Calculated properties

DFT (PBEsol) gives SrPdRuGe2 in I-4m2 a bulk modulus K of 95 GPa.
MACE-MPA-0 (machine-learned potential) predicts that Ge₆S₃Se₂Te in #8 has a bulk modulus K of 22 GPa.
DFT (PBEsol) predicts that Pu₄Se₃S in #221 has a bulk modulus K of 79 GPa.
DFT (PBEsol) predicts that ScTi₂N₃ in #71 has a bulk modulus K of 269 GPa.
MACE-MPA-0 (machine-learned potential) predicts that NiTeS₂ in #166 has a bulk modulus K of 65 GPa.
DFT (PBEsol) gives YRh₂GaSi in #129 a bulk modulus K of 158 GPa.
PET-MAD-S 1.6 (machine-learned potential) gives AgZnGa in P3m1 a bulk modulus K of 79 GPa.
DFT (PBEsol) gives Hf₅TiRh₄ in #123 a bulk modulus K of 172 GPa.
MACE-MPA-0 (machine-learned potential) gives V5W2Cr in I4/mmm a bulk modulus K of 250 GPa.
SevenNet-l3i5 (machine-learned potential) gives IrRhP₄ in #7 a bulk modulus K of 170 GPa.
SevenNet-l3i5 (machine-learned potential) predicts that CaZrNbVO₈ in #119 has a bulk modulus K of 127 GPa.
rVV10 gives NbPtS₃Se in #6 a bulk modulus K of 50 GPa.
EAM (force field) predicts that Ti₄TaFe₅ in #123 has a bulk modulus K of 147 GPa.
r2SCAN meta-GGA gives Na₂Cd₂AsP in #115 a bulk modulus K of 48 GPa.
PET-OMAD-S+D3(BJ) (machine-learned potential) gives In2SeS in Imm2 a bulk modulus K of 36 GPa.
PET-OMAD-S (machine-learned potential) predicts that Ga₄AlN₂P₃ in #160 has a bulk modulus K of 101 GPa.